Computed values

At the DFT-HSE06 level, TaCuBiNaO$_6$ in No. 146 shows an enthalpy of formation of -1.62 eV per atom.
According to DFT-r2SCAN, AuNi$_2$ in No. 147 has an enthalpy of formation of 0.09 eV per atom.
At the DFT-HSE06 level, Ru$_2$MgO$_6$ in No. 162 shows an enthalpy of formation of -1.31 eV per atom.
According to DFT-r2SCAN, CuW in No. 227 has an enthalpy of formation of 0.56 eV per atom.
According to DFT-r2SCAN, TiBaP$_2$ in No. 62 has an enthalpy of formation of -1.21 eV per atom.
At the r2SCAN+U+rVV10 level, MoF$_4$ in No. 43 shows an enthalpy of formation of -2.66 eV per atom.
At the r2SCAN+rVV10 level, In$_3$ScS$_6$ in No. 12 (without spin polarization) shows an enthalpy of formation of -1.12 eV per atom.
As measured, Ti2O3 (R-3c) has a formation enthalpy of -1518 kJ/mol (298 K). According to r2SCAN+U, Ti$_2$O$_3$ in No. 141 has an enthalpy of formation of -2.97 eV per atom.
At the r2SCAN+rVV10 level, Nb$_2$BiO$_7$ in No. 2 shows an enthalpy of formation of -2.40 eV per atom.
At the r2SCAN+rVV10 level, BiCrBPTe6 in P21 shows an enthalpy of formation of -0.16 eV per atom.
According to DFT-r2SCAN, Gd$_2$Ca$_2$O$_5$ in No. 55 has an enthalpy of formation of -3.43 eV per atom.
According to DFT-r2SCAN, Ir$_2$AlFe$_3$O$_9$ in No. 193 has an enthalpy of formation of -1.50 eV per atom.
According to DFT-r2SCAN, Zn$_2$Y$_2$O$_5$ in No. 62 has an enthalpy of formation of -2.82 eV per atom.
According to DFT-r2SCAN, Cr$_6$B in No. 47 has an enthalpy of formation of -0.08 eV per atom.
At the r2SCAN+rVV10 level, WO$_7$N$_2$ in No. 4 shows an enthalpy of formation of -1.06 eV per atom.
At the r2SCAN+rVV10 level, VFe6Ir2Ga3 in Imm2 shows an enthalpy of formation of -0.22 eV per atom.